DFT results

At the r²SCAN ΔSCF on r²SCAN+rVV10 geometries level, a C atom (bonded to 3 H and C) of intact adsorbed EtSH on clean (100)-oriented TiN surface (coverage 0.86 per nm²) (remark: not checked against measurements) shows an initial-state part of the C 1s shift (relative to C bonded to 3 H and C in gaseous EtSH, after adding the adsorbate-free surface's work function) of 0.58 eV.
At the r²SCAN ΔSCF on r²SCAN+rVV10 geometries level, a C atom (bonded to O and 2 C) of intact adsorbed acetone on amorphous SiO₂ after drying, with 1.4 free OH/nm² and exposed, strained Si centers (coverage 0.69 per nm²) (remark: not checked against measurements; one small patch, and a learned potential made the glass; the surface is metastable, as it has a lower form; at best metastable, as a reacted form is lower) shows an initial-state part of the C 1s shift (relative to C bonded to O and 2 C in gaseous acetone) of 2.99 eV.